First-principles data

## YIrZn in P-62m, no. 189
DFT (r2SCAN) results
shear modulus G: 41 GPa
Young's modulus of elasticity: 110 GPa

## Zr6Re6AlSi5 in P-62c, no. 190
DFT (r2SCAN) results
shear modulus G: 131 GPa
Young's modulus of elasticity: 327 GPa

## TiVO3 in R-3, no. 148
DFT (r2SCAN) results
shear modulus G: 90 GPa
Young's modulus of elasticity: 236 GPa

## Mg2TiIr2 in I4/mmm, no. 139
DFT (r2SCAN) results
shear modulus G: 84 GPa
Young's modulus of elasticity: 202 GPa

## Na4AlSi7ON11 in P31
DFT (r2SCAN) results
shear modulus G: 116 GPa
Young's modulus of elasticity: 289 GPa

## Cu2GaAlS4 in I-42m, no. 121
DFT-PBEsol results
shear modulus G: 36 GPa
Young's modulus of elasticity: 96 GPa

## Cd3GeO5 in P4/nmm, no. 129
DFT (r2SCAN) results
shear modulus G: 39 GPa
Young's modulus of elasticity: 107 GPa

## α-ZrSi in Pnma
DFT (r2SCAN) results
shear modulus G: 99 GPa
Young's modulus of elasticity: 243 GPa

## Hf2Ti2C3N in R3m
DFT (r2SCAN) results
shear modulus G: 199 GPa
Young's modulus of elasticity: 473 GPa

## LiHf3Re2 in P4/mmm, no. 123
DFT (r2SCAN) results
shear modulus G: 56 GPa
Young's modulus of elasticity: 139 GPa

## Co3GaC in Pm-3m, no. 221
DFT-PBEsol results
shear modulus G: 116 GPa
Young's modulus of elasticity: 303 GPa

## D023 hafnium trialuminide
DFT (r2SCAN) results
shear modulus G: 90 GPa
Young's modulus of elasticity: 215 GPa